{"compound": "the reaction Rh(Me-amd)(CO)* → Rh(CO)* + Me-amd* on Al/Rh-terminated RhAl(110)", "system": "Me-amd: N,N'-dimethylacetamidinate", "method": "r²SCAN+rVV10//rev-vdW-DF2", "remark": "the same calculation in rev-vdW-DF2 missed its lab check; the top lies below the separated reactants or products", "ETS − EIS, with the adsorbed reactant as initial state [eV]": 0.30}
{"compound": "Zn(C2H5)(acac)* → Zn(C2H5)* + acac* on Ir(111)", "system": "acac: acetylacetonate", "method": "optB88-vdW//rev-vdW-DF2", "remark": "the same calculation in rev-vdW-DF2 missed its lab check", "ETS − EIS, with the adsorbed reactant as initial state [eV]": 0.47, "transition-state energy referenced to the vapor-phase reactant [eV]": -2.05}
{"compound": "reaction AlCpI* → AlI* + (Cp)* on Al/Sc-terminated Al3Sc(111)", "method": "rev-vdW-DF2", "remark": "this method missed its lab check", "ETS − EIS, with the adsorbed reactant as initial state [eV]": 0.29}
{"compound": "reaction Ru(EtCp)2* → Ru(cyclo[C(CHCH3)CHCHCHCH])(EtCp)* + H* on Ru(0001) precovered with 3.8 NH per nm²", "system": "lateral cell area: 1.59 nm²", "method": "rev-vdW-DF2", "remark": "this method missed its lab check on clean surfaces' barriers", "ETS − EIS, with the adsorbed reactant as initial state [eV]": 0.62, "ΔETS relative to the clean surface (gas-phase reference for both) [eV]": 0.71}
{"compound": "breakdown of NH2NH already adsorbed on copper (111) into NH2* and NH*", "method": "rev-vdW-DF2", "remark": "this method missed its lab check", "ETS − EIS, with the adsorbed reactant as initial state [eV]": 1.00}
{"compound": "the reaction Mo(NH)(PF3)3* → Mo(PF3)3* + NH* on Mo/N-terminated β-Mo2N(001)", "method": "optB88-vdW//rev-vdW-DF2", "remark": "the same calculation in rev-vdW-DF2 missed its lab check", "ETS − EIS, with the adsorbed reactant as initial state [eV]": 0.56}
{"compound": "Cl atom transfer from adsorbed Al(C2H5)Cl to the Al-terminated Al3Ti(110) surface, leaving Al(C2H5)*", "method": "optB88-vdW//rev-vdW-DF2", "remark": "the same calculation in rev-vdW-DF2 missed its lab check; the top lies below the separated reactants or products", "ETS − EIS, with the adsorbed reactant as initial state [eV]": 0.23}
{"compound": "I atom transfer from adsorbed SiCl3I to the Si-terminated Mo3Si(110) surface, leaving SiCl3*", "method": "r²SCAN+rVV10//rev-vdW-DF2", "remark": "the same calculation in rev-vdW-DF2 missed its lab check; an adsorbed state has a lower form, perhaps behind a barrier; DFT didn't follow the whole path", "ETS − EIS, with the adsorbed reactant as initial state [eV]": 0.19}
{"compound": "the reaction N(CH3)2* → CH3NCH2* + H* on Al-terminated γ-TiAl(110)", "method": "r²SCAN+rVV10//rev-vdW-DF2", "remark": "the same calculation in rev-vdW-DF2 missed its lab check; the slab's lower magnetic state isn't used", "ETS − EIS, with the adsorbed reactant as initial state [eV]": 1.27}
{"compound": "N2H4* dissociation to 2 NH2* on Rh(111) pre-covered with 4.0 Cl atoms/nm²", "system": "lateral cell area: 1.01 nm²", "method": "optB88-vdW//rev-vdW-DF2", "remark": "the same calculation in rev-vdW-DF2 missed its lab check on clean surfaces' barriers", "ETS − EIS, with the adsorbed reactant as initial state [eV]": 0.44, "reverse barrier referenced to the products adsorbed separately [eV]": 1.46, "ΔETS relative to the clean surface (gas-phase reference for both) [eV]": -0.01}
{"compound": "CH3NCH2* → CH3NCH* + H* on Co/Si-terminated CoSi(100)", "method": "optB88-vdW//rev-vdW-DF2", "remark": "the same calculation in rev-vdW-DF2 missed its lab check", "ETS − EIS, with the adsorbed reactant as initial state [eV]": 0.65, "transition-state energy referenced to the vapor-phase reactant [eV]": -1.19}
{"compound": "dissociation of adsorbed CH3C(CH2)(CH3)N into adsorbed CH3C(CH2)CH3 and N on Mo(110)", "method": "rev-vdW-DF2", "remark": "this method missed its lab check", "ETS − EIS, with the adsorbed reactant as initial state [eV]": 0.66}
{"compound": "SiBr2I(ads) → SiBr2(ads) + I(ads) on Si-terminated tetragonal MoSi2(112)", "method": "r²SCAN+rVV10//rev-vdW-DF2", "remark": "the same calculation in rev-vdW-DF2 missed its lab check; the saddle is mainly another motion than the bond's breaking", "ETS − EIS, with the adsorbed reactant as initial state [eV]": 0.11}
{"compound": "the reaction HN(CH3)2* → N(CH3)2* + H* on Si-terminated NbSi2(10-12)", "method": "r²SCAN+rVV10//rev-vdW-DF2", "remark": "the same calculation in rev-vdW-DF2 missed its lab check", "ETS − EIS, with the adsorbed reactant as initial state [eV]": 0.94, "transition-state energy referenced to the vapor-phase reactant [eV]": -0.33}
{"compound": "reaction tmm* → CH2C(CH)CH2* + H* on N-terminated ε-TaN(10-11)", "system": "tmm: trimethylenemethane", "method": "r²SCAN+rVV10//rev-vdW-DF2", "remark": "the same calculation in rev-vdW-DF2 missed its lab check", "ETS − EIS, with the adsorbed reactant as initial state [eV]": 0.96}
{"compound": "elementary step Al(CH3CH(CH2)CH3)(ads) → Al(ads) + CH3CH(CH2)CH3(ads) on the mixed Al/Co-terminated CoAl(110) surface", "method": "r²SCAN+rVV10//rev-vdW-DF2", "remark": "the same calculation in rev-vdW-DF2 missed its lab check; the slab's lower magnetic state isn't used", "ETS − EIS, with the adsorbed reactant as initial state [eV]": 1.34}
{"compound": "CHOH* → COH* + H* on the Ni/Si-terminated NiSi(010) surface (lattice parameters b < a < c)", "method": "r²SCAN+rVV10//rev-vdW-DF2", "remark": "the same calculation in rev-vdW-DF2 missed its lab check", "ETS − EIS, with the adsorbed reactant as initial state [eV]": 1.09}
{"compound": "reaction CoCp(CO)2* → Co(CO)2* + (Cp)* on Si-terminated CoSi2(111)", "method": "r²SCAN+rVV10//rev-vdW-DF2", "remark": "the same calculation in rev-vdW-DF2 missed its lab check; DFT didn't follow the whole path", "ETS − EIS, with the adsorbed reactant as initial state [eV]": 0.84, "transition-state energy referenced to the vapor-phase reactant [eV]": -0.79}
{"compound": "the reaction C2H4* → 2 CH2* on Si-terminated ZrSi2(021) (axes c < a < b)", "method": "optB88-vdW//rev-vdW-DF2", "remark": "the same calculation in rev-vdW-DF2 missed its lab check", "ETS − EIS, with the adsorbed reactant as initial state [eV]": 0.70, "transition-state energy referenced to the vapor-phase reactant [eV]": -0.48}
{"compound": "the reaction TiI* → Ti* + I* on Si/Ti-terminated C54-TiSi2(131) (axes a < b < c)", "method": "rev-vdW-DF2", "remark": "this method missed its lab check", "ETS − EIS, with the adsorbed reactant as initial state [eV]": 0.69}
{"compound": "elementary step CH3C(CH)CH* → CH3CCH* + CH* on NiAl(110) with mixed Al/Ni termination", "method": "r²SCAN+rVV10//rev-vdW-DF2", "remark": "the same calculation in rev-vdW-DF2 missed its lab check", "ETS − EIS, with the adsorbed reactant as initial state [eV]": 0.97}
{"compound": "elementary step SiH3F* → SiH3* + F* on the Si-terminated (011) surface of MnP-type RhSi (axes b < a < c)", "method": "rev-vdW-DF2", "remark": "this method missed its lab check; only an estimate, as no saddle converged", "ETS − EIS, with the adsorbed reactant as initial state [eV]": 0.21, "transition-state energy referenced to the vapor-phase reactant [eV]": -0.46}
{"compound": "breakdown of W(CO)2 already adsorbed on tungsten (110) into W(CO)* and CO*", "method": "RPBE//rev-vdW-DF2", "ETS − EIS, with the adsorbed reactant as initial state [eV]": 0.90}
{"compound": "elementary step Hf(HI)(NH)* → Hf(NH)* + HI* on HfN(100) with mixed Hf/N termination", "method": "rev-vdW-DF2", "remark": "this method missed its lab check; the program warned about an electronic state; freeing the products takes more than this barrier; a reactant or product has no intact minimum; further bonds break past the saddle", "ETS − EIS, with the adsorbed reactant as initial state [eV]": 0.37}
{"compound": "elementary step Ir(C2H5)(CO)3* → Ir(CO)3* + C2H5* on IrAl(110) with mixed Al/Ir termination", "method": "optB88-vdW//rev-vdW-DF2", "remark": "the same calculation in rev-vdW-DF2 missed its lab check", "ETS − EIS, with the adsorbed reactant as initial state [eV]": 1.25}
{"compound": "reaction TaCp(CO)4* → Ta(CO)4* + (Cp)* on Al-terminated Al3Ta(110)", "method": "RPBE//rev-vdW-DF2", "remark": "the reactant is unbound in this method, so this means little", "ETS − EIS, with the adsorbed reactant as initial state [eV]": 0.57}
{"compound": "the reaction SiH3N(CH3)2* → SiH2N(CH3)2* + H* on Si-terminated NiSi2(111)", "method": "rev-vdW-DF2", "remark": "this method missed its lab check", "ETS − EIS, with the adsorbed reactant as initial state [eV]": 0.28, "transition-state energy referenced to the vapor-phase reactant [eV]": -0.65}
{"compound": "the reaction N2H4* → 2 NH2* on N/Ti-terminated TiN(100)", "method": "rev-vdW-DF2", "remark": "this method missed its lab check", "ETS − EIS, with the adsorbed reactant as initial state [eV]": 0.41, "transition-state energy referenced to the vapor-phase reactant [eV]": -0.68}
{"compound": "dissociation of adsorbed C2H5 into adsorbed CH3CH and H on Pt(111)", "method": "RPBE//rev-vdW-DF2", "ETS − EIS, with the adsorbed reactant as initial state [eV]": 0.87}
{"compound": "reaction Al(CH3CH(CH2)CH3)2(hfac)* → Al(CH3CH(CH2)CH3)2* + hfac* on Al-terminated θ-CuAl2(001)", "system": "hfac: hexafluoroacetylacetonate", "method": "RPBE//rev-vdW-DF2", "remark": "DFT didn't follow the whole path", "ETS − EIS, with the adsorbed reactant as initial state [eV]": 0.77, "transition-state energy referenced to the vapor-phase reactant [eV]": 0.34}
{"compound": "CCN* dissociation to C2* + N* on Si-terminated PtSi(011) (cell axes ordered b < a < c)", "method": "optB88-vdW//rev-vdW-DF2", "remark": "the same calculation in rev-vdW-DF2 missed its lab check; the surface itself rearranges", "ETS − EIS, with the adsorbed reactant as initial state [eV]": 3.09}